Computed values

When AlGa2La3Si3Sr3 in #5 is calculated with r²SCAN, the lowest optical phonon at the zone centre (negative if imaginary) is 79.99 cm⁻¹.
When In4Ni3Pd in #229 is calculated with PBEsol, the lowest optical phonon at the zone centre (negative if imaginary) is 46.81 cm⁻¹.
When ZrNbVN3 in P6322 is calculated with PBEsol, the lowest optical phonon at the zone centre (negative if imaginary) is 138.6 cm⁻¹.
When L10 NiPt in #123 is calculated with r²SCAN, the lowest optical phonon at the zone centre (negative if imaginary) is 176.0 cm⁻¹.
We ran PBEsol on Cd3SeSnTe3 in #123 and found that its lowest optical phonon at the zone centre (negative if imaginary) is -39.29 cm⁻¹.
When AsAuKRb in #40 is calculated with PBEsol, the lowest optical phonon at the zone centre (negative if imaginary) is 43.33 cm⁻¹.
We ran r²SCAN on O7Sb4 in #2 (in the Bi4O7 lattice) and found that its lowest optical phonon at the zone centre (negative if imaginary) is -37.31 cm⁻¹, its mean electronic relative permittivity is 4.824 and its long-wavelength refractive index (mean over directions) is 2.196.
When Ti2Se in P63/mmc (-2.4% biaxial strain in the (0001) plane) is calculated with r²SCAN, the lowest optical phonon at the zone centre (negative if imaginary) is 98.96 cm⁻¹.